Calculated properties

Calculations on Ni substituting for Rh in Rh2PdSb in I4/mmm (1 in 16) with DFT (r2SCAN) yield a density of states within about 0.4 eV of the Fermi level of 0.874 states/eV per atom.

Calculations on Cr2B in I4/mcm with DFT (LDA) yield a density of states within about 0.4 eV of the Fermi level of 0.839 states/eV per atom.

With DFT (r2SCAN), we obtain for Al2Pt4Ru in I4mm a volume of 14.9 Å³ per atom.

Calculations on InAg4Au in Cmmm with DFT (PBEsol) yield a volume of 17.4 Å³ per atom.

With SG4, we obtain for the neutral point defect Cu_i in Cu2Te in C2/m (24-atom cell) a density of states within about 0.4 eV of the Fermi level of 0.247 states/eV per atom.

With PET-OMat-S (machine-learned potential), we obtain for Ag substituting for Pd (next to 4 Pd and 8 Pt) in IrPt4Pd3 in C2/m (1 in 12) a substitution energy of 0.20 eV.

Calculations on Rh2Mg in Fd-3m with MS0 yield a density of states within about 0.4 eV of the Fermi level of 0.885 states/eV per atom.

Calculations on the point defect F_S (next to 1 Mo and 2 W) in ordered W0.5Mo0.5SSe in Pmm2 (1 in 8) with DFT (PBEsol) yield a net spin moment of the cell of 1 μB and a largest spin moment on one atom of 0.826 μB.

Calculations on the point defect Ag_Zn in ordered Mg0.25Hg0.25Zn0.5Se in I-42m (1 in 8) with AM05 yield a calculated widest gap near the Fermi level of 0.720 eV and a calculated gap between filled and empty levels of 0.000 eV.

With MS-B86bl, we obtain for the neutral point defect V_Au in Au2CaSr2 in P4/mbm (40-atom cell, from the pure elements) (remark: doubtful: it includes the strain energy of another functional's geometry) a defect formation energy of 1.63 eV.

Calculations on Cu substituting for Sn in rock-salt SnSe in Fm-3m (1 in 16) with DFT (r2SCAN) yield a calculated gap between filled and empty levels of 0.000 eV.

Calculations on the point defect Cl_O (site 1 of 4) in TaLa2KO6 in C2/m (1 in 24) with hybrid DFT (HSE06) yield a calculated widest gap near the Fermi level of 3.852 eV, a calculated gap between filled and empty levels of 1.268 eV, a net spin moment of the cell of 1 μB and a largest spin moment on one atom of 0.050 μB.